DFT results

In2Ca4O (I41/amd), Sr_{Ca} center (13-fold site), 1 out of 16 / HSE06 / substitution energy 0.3 eV
Nb5TaAs2P4 (P1), Vac_{P}^0 center (site 3 of 4), relative to the pure elements, supercell of 48 atoms / r2SCAN / E_form 4.5 eV
In6CuSb2(10-10) (P-62m), 6.8 Å thick layer / LDA / density of states within about 0.2 eV of the Fermi energy 0.416 states/eV per atom
AlCu2Ca(11-20) (R3m), 10.4 Å thick layer / rev-vdW-DF2 / density of states within about 0.2 eV of the Fermi energy 0.555 states/eV per atom
Pd2Pt3Fe4 (C2/m) / r²SCAN+rVV10 / average volume per atom 14 Å³ per atom
Al3Ir (P63/mmc), Pb_{Al} center (3-fold site), with 4.17% lead / PBEsol / lattice parameter along the a axis 4.341 angstrom / unit-cell parameter c 7.710 angstrom / avg. dopant–NN distance (3 neighbors) 2.781 angstrom / relative change in volume per atom 3.138 %
Pt6FeV2 (P-62m) / r²SCAN+rVV10 (remark: not the ground state) / density of states within about 0.2 eV of the Fermi energy 0.674 states/eV per atom / electron spin polarization in an energy window around EF -6.70 % / highest spin moment of any atom 3.292 μB
TaSe2 (P-6m2) / HSEsol / density of states within about 0.4 eV of the Fermi energy 0.549 states/eV per atom
ordered AlP0.8Sb0.2(010) (Cm), 4.0 Å thick layer / EV93 / computed band gap Eg 2.2 eV
Ru7Sc4Ge6 (Im-3m) / HSE06 / density of states within about 0.4 eV of the Fermi energy 0.532 states/eV per atom
RbTlS (P3m1), (11-20) surface, 4.3 Å film / HISS / computed lowest direct bandgap 2.718 eV
Sr2CoO2Cl2 (I4/mmm), neutral Cl vacancy, 35-atom cell / r2SCAN (remark: doubtful: the run may have ended in a false, metastable or unconverged electronic or spin state) / density of states within about 0.4 eV of the Fermi energy 0.229 states/eV per atom / electron spin polarization in an energy window around EF -72.37 % / total magnetization of the cell 12.9 μB / highest spin moment of any atom 2.295 μB
Ni3Pt(010) (C2/m), 5.2 Å thick layer / PBEsol / average nearest-neighbor distance ⟨dNN⟩ 2.416 angstrom / height difference between the highest and lowest nuclei in the film 3.825 angstrom / separation of the closest pair of atoms 2.391 angstrom
AgNO3(001) (P21212), 15.3 Å thick layer / r2SCAN / E_vac − E_VBM 6.7 eV
ZnCoY2 (Fm-3m), Ni_{Co} center, 1 out of 8 / r2SCAN / density of states within about 0.4 eV of the Fermi energy 0.675 states/eV per atom
Ga2Pd4LaCa(11-20) (P-6m2), 6.5 Å thick layer / HSE06 / computed band gap Eg 0.0 eV
CoPdSb2 (P-3m1), (10-10) surface, 10.3 Å film / HSE06 (remark: doubtful: it includes the strain energy of another functional's geometry) / specific surface energy 0.9 J/m2
Sr5NbV3O15 (P3m1) / r2SCAN / computed band gap Eg 2.0 eV
NiCoLaAs2 (Cmme) / r2SCAN / density of states within about 0.4 eV of the Fermi energy 0.569 states/eV per atom
Cu2LuO4 (I41/a), Vac_{O}^0 center, 28-atom supercell / r2SCAN / greatest distance moved by any host atom 0.241 angstrom
CaH4SeO6 (C2/c), S_{O} center (next to 2 H and 1 Se), 1 out of 12 / TPSS / substitution energy 2.2 eV
Ga4In2As3Sb3 (P31m), Cd_{In} center, 1 out of 6 / LDA / computed ε(lowest unoccupied) − ε(highest occupied) 0.000 eV
Nb3TiCN3(11-20) (R3m), 6.2 Å thick layer / PBEsol / work function Φ 3.7 eV
GaIn3PSb3(11-20) (R3m), 8.8 Å thick layer / HSE06 / computed lowest direct bandgap 1.426 eV